Calculated properties

triclinic Li3SrTaO5 (space group P-1) by r2SCAN meta-GGA => computed VBM–CBM gap 4.87 eV
K2NiF4-type Sr2HfO4 by GW (G₀W₀@r2SCAN) => computed VBM–CBM gap 5.87 eV
orthorhombic UO2Br2 (space group Pnma) by HSE06 hybrid DFT => computed VBM–CBM gap 2.65 eV
monoclinic Na2LiScO2(N3)2 (space group C2/m) by r2SCANh => computed VBM–CBM gap 4.49 eV
wurtzite MgTe by DFT (PBE) => computed VBM–CBM gap 2.37 eV; vs observed: band gap 3.49 eV (β, wurtzite, direct)
orthorhombic K3Ba2SrBi3 (space group Imm2) by r2SCAN+rVV10 => computed VBM–CBM gap 1.05 eV
orthorhombic Tl2Cu2HfTe4 (space group C222) by HSE06 hybrid DFT => computed VBM–CBM gap 1.21 eV
monoclinic Cs3BiCl6 (space group P2_1/c) by DFT (PBE) => computed VBM–CBM gap 4.10 eV
tetragonal BiCdO2Cl (space group I4mm) by HSE06 hybrid DFT => computed VBM–CBM gap 2.47 eV
La2SnS5 (space group Pbam) by HSE06 hybrid DFT => computed VBM–CBM gap 0.58 eV
orthorhombic TaI3Br2 (space group Pmmn) by r2SCAN+D4 => computed VBM–CBM gap 2.13 eV
monoclinic AgFeOBr2 (space group P2_1/m) by r2SCAN+U+rVV10 => computed VBM–CBM gap 1.24 eV